Computed values

Task: estimate the rev-vdW-DF2 result for W on one N site 4.3 Å below the TiN(100) surface (W relaxes off the site).
Answer: height of W above the clean surface's top atoms -4.67 Å, displacement of W from the lattice site 0.94 Å, distance from W to the nearest N 2.21 Å, distance from W to the nearest Ti 2.25 Å, Bader charge of W -0.34 e and largest displacement of a host atom 0.60 Å